DFT results

[r²SCAN] wurtzite ZnO [P63mc], Ag on Zn's site next to Ga on Zn's site, charge 0: q_Bader(O) for one atom 3.7 Å from the defect center = -1.23 e, q_Bader(Zn) for one atom 4.2 Å from the defect center = 1.27 e, average Bader charge of 5 Zn atoms 4.3 Å from the defect center = 1.27 e, q_Bader(Zn) for one atom 4.8 Å from the defect center = 1.27 e
[PBEsol on rescaled r²SCAN geometries] trinickel silicide (Ni3Si) [Pm-3m, No. 221], P interstitial (P_i), energetically most favorable site, gaseous P2 as the P reservoir (remark: not checked against measurements; the small cell strains the interstitial, raising its energy): heat of solution without zero-point correction = 1.67 eV, dissolution energy with r2SCAN zero-point correction = 1.72 eV
[rev-vdW-DF2] bare Pd(111) substrate, ordered monolayer of the amine C18H39N (R-NH2 → RNH2*, R = octadecyl) (remark: this kind of calculation missed its lab check; r2SCAN+rVV10's magnetism here may be an artefact): most favourable monolayer density in terms of energy per molecule (of 3.81, 4.36 and 5.09) = 3.81 molecules/nm²
[PBE0-D3(BJ)/SMD//B3LYP-D4] Si-O hydrolysis step in acidic wet etching of low-k OSG (modeled by the Si(CH3)(OH)2-OSiH3 cluster) with aqueous H3O⁺, 1 explicit waters beyond the reactants, c(etchant) = 1 mol/L, associative (remark: this method missed its lab check; with so few waters the separated reactants lie too high, so the etchant seems too reactive): free energy of the pre-reaction complex with respect to the isolated reactants at 25 °C = 15.3 kJ/mol, Gibbs free energy difference ΔG at 25 °C of transition state 1 (Si-O formation accompanied by H transfer) with respect to the sum of the isolated reactants = 78.4 kJ/mol, Gibbs energy of the addition intermediate at 25 °C measured from the isolated reactants = 79.0 kJ/mol, Gibbs free energy of TS2 (Si–O bond cleavage with H transfer) relative to the separated reactants at 25 °C = 82.4 kJ/mol, relative free energy of the product complex (PC) at 25 °C, with the sum of the isolated reactants set to zero = 38.4 kJ/mol